Calculated properties

Calculations on MoOF₄* + Si* → MoOF₃* + SiF* on Mo(110) with rev-vdW-DF2 (remark: the saddle is mainly another motion than the bond's breaking) yield a d(Mo–F) at the transition state for the bond being cleaved of 1.90 angstrom, a d_TS(F-Si), forming bond of 2.72 angstrom, an abs(ν_imag) at the TS, rigid slab of 71 cm-1, a net adsorbate charge at the transition state from Bader analysis of -2.07 e and a change in forward activation energy on including zero-point energy of -0.01 eV.